Relaxed structures from a DFT study of Mn substituting for Co at the coincidence interface of B20 CoSi(001) with O-terminated α-quartz SiO2(0001)

They can include metastable forms and reference structures, such as a clean host or a free molecule. Learned potentials proposed many of the starting structures, and made any amorphous part.

A periodic cell (Co80MnO84Si116, net moment 21.8 μB), relaxed in r2SCAN with the first 53 atoms held:
281
Lattice="8.7644 0 0 -4.3822 17.5288 0 0.4487 0.4788 22.386" pbc="T T T"
Si 4.961 2.106 0.055
Si 5.24 7.024 0.192
Co 1.742 8.999 0.379
Si 0.798 11.449 0.407
Si 0.875 2.585 0.453
Si -3.545 15.672 0.505
Si 0.904 15.664 0.513
Co 1.72 0.313 0.612
Co 6.08 4.742 0.554
Co 1.71 4.808 0.555
Si 0.775 6.864 0.585
Co 6.117 9.206 0.722
Co 1.696 13.531 0.729
Co 6.09 0.322 0.773
Co -2.66 13.545 0.801
Si -0.496 4.602 1.247
Si 8.269 0.207 1.279
Si -0.508 8.976 1.32
Si 3.877 13.313 1.329
Si 3.868 0.141 1.441
Co 3.057 2.437 1.383
Si 3.843 4.599 1.356
Co -1.408 6.84 1.446
Co 3.075 6.915 1.446
Si 3.875 9.056 1.356
Co -1.292 11.284 1.366
Si -0.504 13.457 1.439
Co 7.423 2.461 1.516
Co 2.893 11.208 1.535
Co -1.381 15.606 1.588
Co 3.031 15.618 1.562
Si 5.923 9.866 20.24
Si 1.779 1.91 20.289
Si 1.935 6.838 20.293
Si 1.665 12.05 20.29
Si -2.712 14.77 20.303
Si 1.408 17.558 20.334
Si 5.902 5.007 20.362
O 5.599 11.293 20.96
O 2.257 5.487 21.055
O 2.32 0.68 21.152
O 5.605 1.396 21.216
O 0.958 2.953 21.24
O -2.026 13.551 21.185
O 5.63 6.295 21.336
O 5.339 15.816 21.296
O 1.158 16.252 21.252
O 1.503 8 21.426
O 6.083 8.739 21.401
O 1.635 10.843 21.438
O 1.351 13.187 21.415
O 6.093 3.86 21.544
Si -2.283 12.115 22.076
Co 0.817 1.563 2.7
Co 5.188 1.581 2.747
Si 1.702 3.8 2.69
Si 6.043 3.775 2.694
Co 0.81 5.933 2.728
Co 5.17 5.913 2.708
Si 6.025 8.146 2.744
Si 1.685 8.171 2.706
Co 0.769 10.275 2.667
Co 5.174 10.332 2.79
Si -2.736 12.512 2.775
Si 1.656 12.56 2.796
Co 5.148 14.697 2.797
Si -2.72 16.946 2.779
Si 1.693 16.937 2.813
Co 0.79 14.714 2.854
Si -1.34 5.95 3.533
Si 3.044 5.97 3.549
Si -1.37 10.346 3.534
Si 3.043 1.594 3.559
Si 7.441 1.59 3.58
Co -0.414 3.718 3.62
Co 3.937 3.71 3.626
Co -0.441 8.107 3.632
Co 3.927 8.102 3.643
Si 3.032 10.341 3.583
Si -1.357 14.735 3.647
Si 3.037 14.738 3.631
Co -0.453 12.466 3.669
Co 3.908 12.479 3.706
Co -0.438 16.879 3.704
Co 3.949 16.889 3.678
Co 1.726 0.283 4.927
Co 6.127 0.281 4.939
Co 1.74 4.639 4.88
Co 6.116 4.632 4.869
Si 0.856 6.771 4.945
Si 5.234 6.761 4.941
Co 1.711 9.048 4.889
Co 6.086 9.015 4.898
Co -2.667 13.415 4.941
Si 0.869 2.412 4.968
Si 5.249 2.406 4.971
Si 0.83 11.16 4.981
Si 5.239 11.165 4.988
Co 1.721 13.398 4.956
Si -3.543 15.56 5.011
Si 0.852 15.575 5.066
Si -0.509 4.603 5.743
Si 3.854 0.235 5.825
Si 8.245 0.216 5.835
Co 3.014 2.446 5.838
Co 7.386 2.466 5.835
Si 3.87 4.589 5.76
Co -1.388 6.821 5.779
Co 2.983 6.827 5.81
Si -0.549 8.981 5.759
Si 3.847 8.957 5.779
Co -1.393 11.213 5.841
Si -0.504 13.357 5.809
Si 3.853 13.369 5.825
Co 2.936 11.236 5.865
Co 2.988 15.619 5.865
Co -1.396 15.661 5.872
Co 5.185 1.491 7.108
Co 0.769 1.553 7.118
Si 1.694 3.751 7.142
Co 0.817 5.898 7.093
Co 5.18 5.9 7.077
Si 6.038 8.133 7.112
Co 0.808 10.235 7.088
Co 5.125 10.279 7.104
Si 6.073 3.727 7.206
Si 1.682 8.121 7.164
Si -2.75 12.511 7.188
Co 0.79 14.696 7.206
Co 5.134 14.697 7.154
Si -2.752 16.928 7.237
Si 1.73 16.951 7.316
Si 1.642 12.479 7.396
Si -1.446 14.591 7.81
Si 7.444 5.999 7.939
Si 7.38 1.532 7.997
Co 3.93 3.744 7.983
Co -0.422 3.778 7.957
Si 3.028 5.953 7.95
Co -0.463 8.1 7.952
Si 2.986 10.291 7.964
Si -1.276 10.393 8.02
Co 3.903 12.458 7.999
Co -0.554 12.552 8.035
Si 2.976 14.679 7.951
Si 3.148 1.643 8.063
Co 3.884 8.072 8.058
Co 3.9 16.929 8.126
Mn -0.446 16.755 8.421
Co 6.162 4.728 9.241
Co 6.111 9.053 9.175
Co 1.729 0.447 9.262
Co 1.691 4.65 9.294
Si 5.297 6.825 9.345
Co 1.731 8.935 9.382
Co -2.751 13.36 9.36
Co 1.774 15.973 9.443
Si 0.684 2.443 9.528
Si 0.804 6.818 9.462
Co 0.646 11.118 9.52
Si 5.213 11.116 9.465
Co 1.929 13.395 9.584
Co 5.359 0.919 9.678
Si -2.56 15.732 9.652
Co -0.324 14.54 9.765
Co 4.089 15.067 9.842
Co 7.144 2.691 9.858
Si 4.036 4.75 9.948
Si -0.538 9.107 10.027
Co 2.94 11.086 10.01
Co -1.341 6.992 10.142
Co 3.017 2.553 10.245
Si -0.514 4.741 10.209
Co 2.958 6.706 10.242
Si 3.997 9.05 10.161
Si 3.132 17.648 10.213
Si -1.052 12.342 10.404
Si 4.052 12.927 10.604
Si 3.48 0.232 10.659
Si 1.624 14.793 11.319
Si 1.881 5.143 11.447
Si 5.703 2.198 11.45
Si 1.62 10.054 11.47
O 4.02 8.068 11.58
O 3.773 17.718 11.754
O 0.19 4.965 11.918
O 4.286 2.913 12.012
O 7.095 6.801 12.016
O -1.31 12.087 12.019
O 0.141 14.935 12.072
O 4.309 12.821 12.233
O -1.193 17.144 12.169
O 0.177 9.971 12.3
O 2.58 14.768 12.648
O 2.508 4.593 12.847
O 2.528 9.735 12.816
O 6.489 1.898 12.867
Si -0.711 5.997 12.962
Si 7.849 1.018 13.119
Si 3.63 8.598 13.093
Si -0.566 11.158 13.12
Si -0.483 16.028 13.115
Si 3.653 13.779 13.349
Si 3.63 3.557 13.373
O 0.337 1.945 13.585
O 0.446 6.852 13.697
O 4.899 9.244 13.814
O 0.49 12.08 13.918
O 7.333 5.011 14.018
O 3.01 7.408 13.991
O 4.782 14.702 13.997
O 0.633 16.802 13.968
O -1.544 10.412 14.136
O -1.45 15.225 14.11
O 2.9 2.383 14.188
O 4.753 4.331 14.191
O 3.14 17.537 14.336
O 2.962 12.859 14.472
Si 1.429 2.036 14.79
Si 1.627 7.064 14.775
Si 6.039 9.628 14.878
Si -2.694 14.639 14.948
Si 6.134 4.569 14.999
Si 1.6 12.26 15.079
Si 1.777 17.078 15.072
O 1.508 0.596 15.493
O -2.436 13.126 15.473
O 1.838 5.72 15.628
O 6.572 8.267 15.572
O 6.542 3.197 15.732
O 1.222 8.288 15.744
O 1.951 10.835 15.735
O 1.073 3.194 15.86
O 2.101 15.707 15.85
O 5.482 10.642 16.007
O 5.649 0.717 16.072
O 5.851 5.747 16.06
O 1.038 13.294 16.192
O -2.99 15.56 16.227
Si 1.475 9.597 16.645
Si 5.85 12.09 16.631
Si 1.417 4.556 16.667
Si 6.106 7.202 16.701
Si -3.022 17.091 16.722
Si 5.995 2.119 16.812
Si 1.474 14.676 16.924
O 4.712 7.706 17.34
O 4.496 12.611 17.335
O 0.091 10.002 17.37
O 4.673 2.714 17.511
O 0.072 4.97 17.463
O 4.332 17.294 17.485
O 0.159 15.349 17.556
O 2.67 4.396 17.67
O 2.625 9.305 17.732
O -1.706 11.932 17.708
O -1.724 17.287 17.657
O 7.264 7.08 17.821
O 7.167 1.891 17.893
O 2.606 14.356 18.034
Si 3.81 8.475 18.431
Si -0.638 10.96 18.439
Si 3.772 3.587 18.532
Si -0.68 16.378 18.486
Si 8.154 0.815 18.59
Si -0.538 5.997 18.554
Si 3.774 13.37 18.559
O 0.695 1.556 19.138
O 0.338 17.448 19.135
O 4.732 9.536 19.23
O 0.463 11.853 19.228
O 4.748 4.636 19.318
O 0.667 6.774 19.271
O 4.908 14.188 19.338
O 3.202 7.413 19.464
O -1.427 10.005 19.481
O 3.058 12.267 19.523
O -1.504 15.444 19.502
O 3.047 2.636 19.582
O 7.314 5.177 19.615
O 2.912 17.57 19.721

A periodic cell (Co80MnO84Si116, net moment 20.8 μB), relaxed in r2SCAN with the first 53 atoms held:
281
Lattice="8.7644 0 0 -4.3822 17.5288 0 0.4487 0.4788 22.386" pbc="T T T"
Si 4.961 2.106 0.055
Si 5.24 7.024 0.192
Co 1.742 8.999 0.379
Si 0.798 11.449 0.407
Si 0.875 2.585 0.453
Si -3.545 15.672 0.505
Si 0.904 15.664 0.513
Co 1.72 0.313 0.612
Co 6.08 4.742 0.554
Co 1.71 4.808 0.555
Si 0.775 6.864 0.585
Co 6.117 9.206 0.722
Co 1.696 13.531 0.729
Co 6.09 0.322 0.773
Co -2.66 13.545 0.801
Si -0.496 4.602 1.247
Si 8.269 0.207 1.279
Si -0.508 8.976 1.32
Si 3.877 13.313 1.329
Si 3.868 0.141 1.441
Co 3.057 2.437 1.383
Si 3.843 4.599 1.356
Co -1.408 6.84 1.446
Co 3.075 6.915 1.446
Si 3.875 9.056 1.356
Co -1.292 11.284 1.366
Si -0.504 13.457 1.439
Co 7.423 2.461 1.516
Co 2.893 11.208 1.535
Co -1.381 15.606 1.588
Co 3.031 15.618 1.562
Si 5.923 9.866 20.24
Si 1.779 1.91 20.289
Si 1.935 6.838 20.293
Si 1.665 12.05 20.29
Si -2.712 14.77 20.303
Si 1.408 17.558 20.334
Si 5.902 5.007 20.362
O 5.599 11.293 20.96
O 2.257 5.487 21.055
O 2.32 0.68 21.152
O 5.605 1.396 21.216
O 0.958 2.953 21.24
O -2.026 13.551 21.185
O 5.63 6.295 21.336
O 5.339 15.816 21.296
O 1.158 16.252 21.252
O 1.503 8 21.426
O 6.083 8.739 21.401
O 1.635 10.843 21.438
O 1.351 13.187 21.415
O 6.093 3.86 21.544
Si -2.283 12.115 22.076
Co 0.815 1.567 2.696
Co 5.182 1.575 2.747
Si 1.703 3.8 2.693
Si 6.034 3.771 2.684
Co 0.808 5.926 2.728
Co 5.172 5.914 2.715
Si 6.028 8.149 2.747
Si 1.687 8.172 2.707
Co 0.77 10.275 2.668
Co 5.176 10.332 2.791
Si -2.736 12.51 2.775
Si 1.656 12.558 2.797
Co 5.146 14.696 2.798
Si -2.722 16.946 2.777
Si 1.69 16.935 2.81
Co 0.789 14.713 2.851
Si -1.337 5.96 3.534
Si -1.368 10.345 3.538
Si 3.042 1.591 3.557
Si 7.436 1.581 3.568
Co -0.423 3.711 3.642
Co 3.934 3.713 3.624
Si 3.044 5.97 3.552
Co -0.436 8.108 3.635
Co 3.929 8.1 3.647
Si 3.035 10.341 3.585
Si -1.362 14.729 3.643
Si 3.036 14.735 3.631
Co -0.453 12.465 3.671
Co 3.91 12.479 3.71
Co -0.433 16.873 3.714
Co 3.947 16.885 3.681
Co 1.731 0.286 4.924
Co 6.122 0.292 4.946
Co 1.748 4.636 4.885
Co 6.13 4.623 4.854
Si 0.863 6.771 4.945
Si 5.24 6.762 4.949
Co 1.718 9.049 4.892
Co 6.09 9.015 4.904
Co -2.672 13.41 4.941
Si 0.878 2.409 4.963
Si 5.233 2.406 4.96
Si 0.832 11.16 4.984
Si 5.244 11.166 4.992
Co 1.726 13.393 4.956
Si -3.548 15.553 5.018
Si 0.849 15.557 5.063
Si 8.24 0.195 5.834
Co 3.012 2.418 5.846
Co 7.364 2.47 5.817
Si -0.502 4.61 5.751
Si 3.876 4.576 5.771
Co -1.382 6.82 5.788
Co 2.993 6.825 5.811
Si -0.544 8.982 5.766
Si 3.854 8.958 5.784
Co -1.388 11.216 5.848
Si -0.511 13.359 5.812
Si 3.857 13.373 5.834
Co -1.406 15.631 5.846
Si 3.844 0.205 5.855
Co 2.941 11.236 5.868
Co 2.975 15.617 5.871
Co 0.768 1.529 7.084
Co 5.211 1.496 7.08
Si 1.703 3.741 7.13
Co 0.825 5.903 7.089
Co 5.192 5.895 7.082
Si 6.048 8.136 7.118
Co 0.816 10.237 7.092
Co 5.131 10.286 7.109
Si 6.094 3.736 7.222
Si 1.689 8.119 7.168
Si -2.736 12.528 7.196
Co 0.808 14.679 7.192
Co 5.147 14.709 7.168
Si -2.723 16.93 7.237
Si 1.661 16.931 7.335
Si 1.65 12.487 7.389
Si -1.399 14.644 7.831
Co -0.416 3.759 7.933
Si 7.388 1.524 7.969
Co 3.964 3.699 7.97
Si 3.046 5.95 7.956
Si 7.463 5.993 7.956
Co -0.455 8.098 7.958
Si 2.991 10.29 7.968
Si -1.266 10.4 8.026
Co 3.908 12.467 8.006
Co -0.543 12.565 8.04
Si 2.973 14.696 7.958
Si 3.161 1.586 8.066
Co 3.894 8.079 8.055
Co 3.895 16.924 8.115
Co -0.507 16.81 8.241
Co 6.116 9.064 9.175
Co 1.707 0.435 9.266
Mn 1.718 4.602 9.301
Co 6.173 4.737 9.259
Si 5.303 6.832 9.355
Co 1.728 8.933 9.386
Co -2.734 13.395 9.359
Si 0.624 2.397 9.539
Si 0.807 6.79 9.475
Co 0.65 11.136 9.525
Si 5.221 11.124 9.462
Co 1.751 16.015 9.473
Co 5.434 0.866 9.631
Co 1.942 13.396 9.582
Si -2.586 15.741 9.629
Co 7.119 2.679 9.833
Co -0.257 14.537 9.779
Si 4.056 4.746 9.945
Co 4.062 15.067 9.854
Si -0.532 9.108 10.032
Co 2.947 11.083 10.012
Co 2.939 2.544 10.214
Si -0.491 4.729 10.233
Co -1.348 7.006 10.17
Si 4.003 9.046 10.165
Si 3.233 17.701 10.2
Co 2.979 6.709 10.251
Si -1.05 12.371 10.416
Si -0.847 17.646 10.524
Si 4.061 12.929 10.604
Si 1.668 14.777 11.321
Si 5.695 2.16 11.424
Si 1.854 5.095 11.464
Si 1.62 10.046 11.466
O 4.026 8.076 11.591
O 3.799 17.7 11.768
O 4.261 2.839 11.984
O 0.166 4.972 11.976
O 7.092 6.83 12.039
O -1.314 12.087 12.027
O 0.183 14.886 12.074
O -1.136 17.084 12.067
O 4.317 12.806 12.233
O 0.168 9.966 12.282
O 2.621 14.779 12.648
O 6.49 1.879 12.838
O 2.517 9.735 12.82
O 2.518 4.571 12.861
Si -0.716 6.023 12.99
Si 7.854 1.013 13.119
Si 3.629 8.605 13.101
Si -0.566 11.15 13.118
Si -0.459 16.008 13.077
Si 3.636 3.515 13.351
Si 3.674 13.77 13.351
O 0.333 1.95 13.587
O 0.445 6.884 13.712
O 4.89 9.267 13.82
O 0.501 12.062 13.912
O 0.635 16.806 13.939
O 3.016 7.414 14.002
O 4.805 14.689 13.999
O 4.777 4.285 14.148
O 7.329 5.053 14.061
O -1.535 10.398 14.137
O -1.436 15.225 14.081
O 2.906 2.352 14.184
O 3.137 17.541 14.341
O 2.967 12.861 14.471
Si 1.43 2.034 14.789
Si 1.631 7.076 14.785
Si 6.042 9.623 14.881
Si -2.666 14.635 14.94
Si 6.12 4.567 15.003
Si 1.605 12.259 15.076
Si 1.766 17.081 15.058
O 1.492 0.597 15.499
O -2.41 13.122 15.472
O 1.836 5.732 15.637
O 6.556 8.249 15.563
O 6.543 3.2 15.739
O 1.963 10.843 15.748
O 1.233 8.299 15.756
O 2.087 15.711 15.84
O 1.084 3.201 15.851
O 5.502 10.64 16.017
O 5.631 0.72 16.055
O 5.788 5.735 16.063
O 1.033 13.297 16.18
O -2.959 15.557 16.218
Si 5.862 12.094 16.633
Si 1.423 4.557 16.666
Si 6.085 7.188 16.695
Si 1.478 9.607 16.655
Si -3.014 17.084 16.723
Si 5.995 2.111 16.808
Si 1.471 14.677 16.916
O 4.705 7.717 17.342
O 4.503 12.617 17.327
O 0.086 10.012 17.366
O 4.681 2.705 17.521
O 0.08 4.957 17.471
O 4.344 17.266 17.5
O 0.159 15.344 17.56
O 2.68 4.393 17.664
O -1.706 11.945 17.721
O -1.715 17.291 17.654
O 7.256 7.056 17.803
O 2.616 9.317 17.753
O 7.174 1.865 17.876
O 2.61 14.356 18.02
Si 3.805 8.48 18.438
Si -0.64 10.964 18.443
Si 3.775 3.585 18.532
Si -0.678 16.378 18.485
Si 8.16 0.8 18.59
Si -0.537 5.991 18.552
Si 3.775 13.371 18.552
O 0.695 1.552 19.138
O 0.341 17.447 19.134
O 4.728 9.539 19.235
O 0.462 11.853 19.232
O 4.749 4.636 19.318
O 0.665 6.776 19.269
O 4.907 14.188 19.338
O 3.204 7.412 19.467
O -1.427 10.003 19.48
O 3.055 12.271 19.517
O -1.506 15.447 19.502
O 3.045 2.638 19.584
O 7.315 5.177 19.617
O 2.913 17.567 19.726

A slab (Co80MnO84Si116, net moment 19.3 μB), relaxed in r2SCAN with the first 53 atoms held:
281
Lattice="8.7644 0 0 -4.3822 17.5288 0 0 0 35.24" pbc="T T F"
Si 1.779 1.91 15.223
Si 1.935 6.838 15.227
Si 5.923 9.866 15.174
Si 1.665 12.05 15.224
Si -2.712 14.77 15.237
Si 5.79 0.029 15.268
Si 5.902 5.007 15.296
O 5.599 11.293 15.894
O 2.257 5.487 15.989
O 2.32 0.68 16.086
O -2.026 13.551 16.119
O 5.605 1.396 16.151
O 0.958 2.953 16.174
O -3.425 15.816 16.23
O 1.158 16.252 16.186
O 5.63 6.295 16.271
O 6.083 8.739 16.335
O 1.351 13.187 16.349
O 1.503 8 16.36
O 1.635 10.843 16.373
O 6.093 3.86 16.478
Si -2.283 12.115 17.011
Si 5.41 2.585 17.376
Si 5.689 7.503 17.513
Co 2.191 9.478 17.699
Si 1.246 11.928 17.727
Si 1.324 3.064 17.773
Si 1.353 16.142 17.834
Si -3.097 16.15 17.826
Co 2.169 0.791 17.932
Co 6.529 5.221 17.875
Co 2.159 5.287 17.875
Si 1.224 7.343 17.906
Co -2.199 9.685 18.043
Co 2.145 14.01 18.05
Co 6.538 0.801 18.093
Co -2.212 14.024 18.121
Si -0.047 0.686 18.599
Si -0.047 5.081 18.567
Si -0.059 9.455 18.641
Si 4.325 13.792 18.649
Co 3.506 2.916 18.703
Si 4.292 5.077 18.677
Si 4.324 9.534 18.676
Co -0.844 11.763 18.687
Si 4.316 0.619 18.761
Co 7.871 2.94 18.836
Co -0.959 7.318 18.767
Co 3.523 7.393 18.766
Si -0.055 13.936 18.759
Co 3.342 11.687 18.855
Co -0.933 16.084 18.909
Co 3.48 16.097 18.883
O 3.844 3.495 6.537
O -0.76 5.772 6.502
O 3.69 8.118 6.611
O -0.443 11.119 6.559
O -0.391 16.173 6.606
O 7.13 1.284 6.723
O 3.472 12.953 6.708
O 6.384 2.271 7.751
O 1.079 4.445 7.754
O 1.139 9.522 7.783
O 2.354 15.03 7.893
O 2.379 5.024 8.036
Si -0.19 5.531 7.994
O 1.038 14.418 8.017
Si 3.524 3.781 8.1
Si 3.524 8.789 8.07
O 2.447 10.085 8.076
Si -0.08 10.649 8.058
Si 3.441 13.761 8.103
Si -0.117 15.638 8.099
Si 7.635 1.364 8.262
O 4.828 14.461 8.539
O 0.284 1.997 8.621
O 4.854 9.466 8.679
O 0.422 6.809 8.761
O -1.326 9.937 8.791
O -1.362 14.913 8.824
O 2.882 2.527 8.905
O 4.748 4.412 8.941
O 7.405 4.906 8.92
O 2.998 7.631 9.073
O 0.456 11.795 9.057
O 0.415 16.816 9.072
O 7.341 0.172 9.295
O 2.975 12.816 9.33
Si 6.136 9.559 9.646
Si -2.73 14.595 9.599
Si 1.499 2.197 9.67
Si 6.109 4.523 9.796
Si 1.609 7.197 9.773
Si 1.655 12.222 10.035
Si 1.652 17.112 10.053
O 6.428 8.148 10.384
O -2.521 13.223 10.432
O 1.637 0.841 10.513
O 6.428 3.104 10.525
O 1.1 8.461 10.643
O 1.169 3.41 10.686
O -3.1 15.755 10.66
O 1.894 5.976 10.791
O 5.815 10.653 10.801
O 2.116 15.767 10.814
O 2.126 10.935 10.896
O 5.866 5.637 10.951
O 5.538 0.688 11.129
O 1.071 13.333 11.066
Si -2.837 12.088 11.517
Si -2.987 17.121 11.492
Si 1.471 4.673 11.627
Si 6.085 7.111 11.561
Si 1.51 9.65 11.632
Si 5.984 2.117 11.729
Si 1.546 14.664 11.84
O 4.736 7.593 12.316
O 4.554 12.425 12.311
O 0.134 10.052 12.372
O 4.406 17.281 12.363
O 4.735 2.75 12.519
O 0.103 4.934 12.455
O -1.694 17.076 12.459
O 2.693 4.413 12.647
O -1.655 12.008 12.638
O 0.276 15.273 12.618
O 7.243 1.903 12.726
O -1.48 7.05 12.664
O 2.621 9.182 12.699
O 2.724 14.291 12.887
Si 8.182 0.796 13.449
Si 3.84 8.4 13.373
Si -0.637 11.012 13.386
Si -0.649 16.324 13.413
Si 3.78 3.596 13.492
Si -0.537 6.008 13.468
Si 3.833 13.282 13.465
O 0.702 1.519 14.086
O 0.283 17.454 14.11
O 0.656 6.79 14.221
O 4.749 9.492 14.164
O 0.44 11.907 14.206
O 4.72 4.654 14.304
O 4.942 14.137 14.266
O -1.428 10.052 14.431
O 3.054 2.634 14.542
O 3.242 7.379 14.458
O 3.067 12.247 14.476
O -1.493 15.451 14.474
O 7.267 0.055 14.584
O 7.303 5.211 14.551
Co 1.252 2.034 20.024
Si 6.477 4.249 20.008
Si 2.147 4.278 20.017
Co 5.62 6.395 20.034
Si 2.137 8.648 20.031
Co 1.223 10.751 19.995
Co 5.621 2.05 20.085
Co 1.256 6.405 20.056
Si 6.482 8.627 20.071
Co 5.625 10.805 20.119
Si -2.288 12.988 20.097
Si 2.109 13.036 20.115
Co -3.169 15.18 20.12
Si -2.28 17.413 20.114
Si 2.131 17.414 20.125
Co 1.239 15.19 20.168
Si 3.478 2.075 20.883
Si 7.874 2.071 20.9
Co 4.375 4.195 20.947
Si -0.891 6.441 20.86
Si 3.492 6.448 20.877
Si -0.913 10.829 20.863
Si 3.488 10.823 20.915
Si 3.488 15.205 20.947
Co 0.023 4.189 20.967
Co 0.01 8.588 20.969
Co 4.384 8.582 20.98
Co 0.008 12.944 21
Co 4.361 12.95 21.034
Si -0.916 15.201 20.966
Co 0.009 17.353 21.041
Co 4.374 17.357 21.03
Co 2.167 0.758 22.248
Co 2.179 5.115 22.218
Co 6.567 5.115 22.182
Co -2.211 9.499 22.232
Co 2.182 9.521 22.218
Co 6.57 0.762 22.267
Si 1.31 2.883 22.299
Si 5.669 2.891 22.29
Si 1.312 7.251 22.27
Si 5.695 7.251 22.279
Si 1.293 11.633 22.313
Si 5.698 11.64 22.339
Co -2.222 13.877 22.27
Co 2.19 13.885 22.282
Si -3.094 16.022 22.338
Si 1.294 16.031 22.37
Si -0.072 5.086 23.086
Si 4.313 5.07 23.092
Co -0.939 7.314 23.13
Co 3.452 7.303 23.134
Si -0.088 9.469 23.102
Si 4.33 9.453 23.129
Si -0.078 13.841 23.132
Si -0.074 0.698 23.159
Si 4.275 0.693 23.172
Co 3.44 2.93 23.167
Co 7.792 2.953 23.152
Co -0.933 11.684 23.184
Co 3.424 11.703 23.189
Si 4.324 13.832 23.171
Co -0.969 16.105 23.174
Co 3.415 16.082 23.207
Co 1.236 2.018 24.45
Co 5.608 2.012 24.413
Co 1.25 6.379 24.408
Co 5.638 6.373 24.413
Si 2.162 8.61 24.45
Co 1.284 10.725 24.421
Si 2.123 4.236 24.493
Si 6.512 4.262 24.524
Si 6.524 8.619 24.511
Co 5.634 10.767 24.483
Co 1.296 15.122 24.48
Co -3.154 15.156 24.481
Si -2.248 12.993 24.569
Si 2.146 12.972 24.615
Si -2.285 17.382 24.61
Si 2.097 17.374 24.62
Si -0.938 15.161 25.189
Si 3.473 2.074 25.335
Si 7.873 2.103 25.299
Co -0.007 4.235 25.332
Co 4.38 4.218 25.338
Si 3.529 6.435 25.311
Si -0.869 6.458 25.311
Co 4.404 8.54 25.342
Co 0.001 8.603 25.295
Co -0.02 13.035 25.332
Si -0.81 10.849 25.406
Si 3.507 10.844 25.376
Co 4.382 12.972 25.429
Si 3.526 15.131 25.397
Co -0.036 17.36 25.443
Co 4.308 17.384 25.354
Co 6.483 0.98 26.635
Co 2.174 5.151 26.577
Co 6.565 5.195 26.614
Si 1.319 7.337 26.618
Co 2.26 9.435 26.559
Co -2.172 9.496 26.622
Co 2.14 0.806 26.694
Co -2.179 13.907 26.751
Si 1.252 2.961 26.889
Si 5.671 7.284 26.942
Co 1.054 11.443 26.866
Si 5.75 11.595 26.914
Co 2.254 16.231 26.883
Si 5.633 3.07 26.997
Mn 2.114 13.668 27.078
Co 0.208 15.155 27.051
Co -3.837 16.037 27.27
Si -0.121 0.822 27.441
Si -1.598 16.313 27.386
Si 4.367 0.895 27.492
Co 3.436 3.013 27.467
Co 7.841 2.999 27.453
Si 4.309 5.157 27.527
Co -0.826 7.344 27.494
Co 3.421 7.287 27.488
Si 4.382 9.409 27.531
Si -0.045 9.481 27.545
Co 3.532 11.549 27.526
Si -0.069 5.082 27.588
Si -0.302 13.026 27.63
Si 4.551 13.613 27.694
Si 1.582 6.372 28.744
Si 1.95 10.439 28.743
Si 3.2 15.374 28.723
